Cl at the Σ5 (001) twist grain boundary in bcc Mo (one solute atom per 0.99 nm²) was studied in DFT-r2SCAN (remark: this method missed its lab check), where its segregation energy from a substitutional site in bulk Mo (negative if bound) (most stable site) equals -2.18 eV.

Within DFT-r2SCAN, Re at the Mo(110)/TiN(001) coincidence interface (substituting on the most open Mo site, one solute atom per 0.84 nm², matched at 12:10 surface cells, rotated by 26.2°, TiN strained by -1.9% and -4.1%) (remark: not checked against measurements; an idealized interface, with no sites tried inside the TiN) is found to have a segregation energy from a substitutional site in bulk Mo (negative if bound) of 0.14 eV.